Simulation summary

* trigonal MnBiCsCl6 (P312): r²SCAN+U+rVV10 density of states effective mass for electrons 1.1 m₀, conduction-band effective DOS at 300 K 3.1e+19 per cm³, gap to the next-higher conduction band in the same spin channel 0.22 eV, opposite-spin CB edge relative to the overall CB minimum 0.06 eV, mh 14 m₀, valence-band density-of-states effective mass 9.9 m₀
* tetragonal Al2ZnNb (I-4m2): r2SCAN spectral reflectance R(λ) at 450 nm 45 %, spectral reflectance R(λ) at 550 nm 43 %, spectral reflectance R(λ) at 633 nm 43 %, spectral reflectance R(λ) at 650 nm 43 %
* monoclinic V3CrO9 (C2/c): r²SCAN+U C11 72.5 GPa, C12 33.9 GPa, C13 15.0 GPa, C22 102 GPa, C23 34.6 GPa, C33 72.3 GPa
* monoclinic BiKP4O12 (P2_1/c): r2SCAN C44 44.1 GPa, C55 28.6 GPa, C66 36.0 GPa, C15 -6.7 GPa, C25 -14.6 GPa, C35 -14.6 GPa
* Ti3VPt12 (P4/mmm): r2SCAN V atomic magnetic moment μ(V) 1.83 μB
* AgInGeSe4 (I-4): r²SCAN+rVV10 Ag 4d orbital occupancy per atom 9.8, Ag 4d-band center vs. VBM (occupied states) -2.89 eV, In 5s orbital occupancy per atom 1.0, In 5s-band center vs. VBM (occupied states) -5.95 eV, In 5p orbital occupancy per atom 1.6, Ge 4s orbital occupancy per atom 1.3
* C16H28Cl2Pt (P-1): HSE06 calculated band gap Eg 3.9 eV
* trigonal Ga2VTi3 (P-3m1): r2SCAN mean atoms-in-molecules (AIM) basin volume for Ti 11.9 Å3, mean atoms-in-molecules (AIM) basin volume for V 14.9 Å3, mean atoms-in-molecules (AIM) basin volume for Ga 21.2 Å3
* rhombohedral Ca2BN2Cl (R-3m): r2SCAN valence-band hole effective mass within the ab plane 4.2 m₀
* tetragonal GaAuPt6 (P4/mmm): r2SCAN avg. Bader charge (Pt) -0.18 e, avg. Bader charge (Au) 0.05 e, avg. Bader charge (Ga) 1.06 e
* monoclinic Sr2GeAsN (P2_1/m): r2SCAN energy offset between the first and second valence bands 0.44 eV
* monoclinic TiRbICl4 (C2/m): r²SCAN+rVV10 energy above the convex hull 78 meV per atom, E_coh per atom 3.60 eV per atom, density 2.73 g/cc, formation energy with SOC -1.818 eV per atom
* Hf2ZrNiPd3As4 (Pm): r2SCAN ρλ product along the least favorable axis 291 ×10⁻¹⁶ Ω m²
* orthorhombic HfCuKTe2S (Cmcm): r²SCAN+rVV10 enthalpy of formation -1.1 eV per atom
* orthorhombic Pd4Ca (Imma): r2SCAN Ca 3d partial density of states at the Fermi level per eV per Ca atom 0.13, Pd 4d partial density of states at the Fermi level per eV per Pd atom 0.79
* monoclinic Pd3La3Ge8 (C2/m): r2SCAN CIE L* 79, CIE a* 0.00, b* (CIELAB color) 3, metric chroma C*ab 3
* Rb4AuH2F (P2/m): r²SCAN+rVV10 energy above the convex hull 86 meV per atom, E_coh per atom 2.43 eV per atom, density 4.07 g/cc, formation energy with SOC -0.831 eV per atom
* monoclinic MnPbLi4O6 (C2): HSE06 max abs(m) in Mn atomic spheres 2.68 μB
* tetragonal Mn4WTa5 (P4/mmm): r2SCAN avg. Bader charge (Ta) 0.73 e, avg. Bader charge (W) -0.77 e, avg. Bader charge (Mn) -0.72 e
* monoclinic Ga2Pd3Sr2 (C2/m): r2SCAN unsigned quadrupole coupling constant (QCC) of Ga 25.7 MHz, Ga NQR frequency ν_NQR (highest line) 12.9 MHz
* hexagonal V3Sb2S6 (P6_3/mcm): HSE06 max abs(m) in V atomic spheres 1.35 μB, max abs(m) in S atomic spheres 0.12 μB
* MoSi2-type AlAu2 (I4/mmm): r2SCAN enthalpy of formation -0.3 eV per atom [observed: AlAu2 (phase not stated): formation enthalpy -25 kcal/mol, or -0.361 eV/atom (298 K)]
* C20H11ClN2O3 (P-1): r²SCAN+rVV10 density of states effective mass for electrons 4.6 m₀, conduction-band effective DOS at 300 K 2.4e+20 per cm³, spacing of the two lowest CBs 0.39 eV, mh 16 m₀, valence-band density-of-states effective mass 8.9 m₀, effective density of states in the valence band at 300 K 6.7e+20 per cm³
* triclinic C18H16CdN14O2 (P-1): r²SCAN+rVV10 bulk modulus 25 GPa
* orthorhombic Pd6Ca5Sr (Immm): r2SCAN imaginary part of the interband dielectric function at 3 eV 5.5, imaginary part of the interband dielectric function at 5 eV 3.8
* YPu4O10 (I4/m): r²SCAN+U Pu atomic magnetic moment μ(Pu) 3.53 μB
* monoclinic Pt4Pd5V (C2/m): r2SCAN C44 91.4 GPa, C55 92.4 GPa, C66 55.0 GPa, C15 -16.8 GPa, C25 -9.9 GPa, C35 19.2 GPa
* orthorhombic NiZrHf (Fddd): r2SCAN mean atoms-in-molecules (AIM) basin volume for Hf 18.3 Å3, mean atoms-in-molecules (AIM) basin volume for Zr 17.7 Å3, mean atoms-in-molecules (AIM) basin volume for Ni 17.9 Å3
* orthorhombic GaMnCa2S5 (Cmc2_1): r2SCAN Curie-Weiss temperature θCW -77 K
* NaMgRhH6 (F-43m): r2SCAN minimum rhodium–hydrogen bond distance d_min 1.64 Å, minimum magnesium–hydrogen bond distance d_min 2.40 Å, minimum sodium–hydrogen bond distance d_min 2.40 Å
* monoclinic HfRb2Sb2O6 (C2/m): r²SCAN+rVV10 density of states effective mass for electrons 1.7 m₀, conduction-band effective DOS at 300 K 5.8e+19 per cm³, spacing of the two lowest CBs 0.58 eV, mh 1.3 m₀, valence-band density-of-states effective mass 1.3 m₀, effective density of states in the valence band at 300 K 3.6e+19 per cm³
* tetragonal Ru4NbY3 (P4/mmm): r2SCAN Fermi-level density of states 0.36 per eV per atom